When the O atom (of those within 4 Å) whose 1s level changes most at an O vacancy (charge 0) in indium zinc oxide (amorphous, 5 In per 1 Zn) is calculated with r2SCAN with half a core hole (remark: such values missed their lab check; a learned potential made the glass; most sites may ionize in a larger cell; some sites aren't minima in HSE06; some sites include a lasting rearrangement of the glass), the 8-site average of the K-edge NEXAFS centroid shift for O bonded to 3 In and 1 Zn, with respect to the same atom in the defect-free cell is -0.12 eV and the mean O K-edge center-of-mass shift with respect to the defect-free structure at the same site, 4 sites bonded to 4 In is -0.44 eV.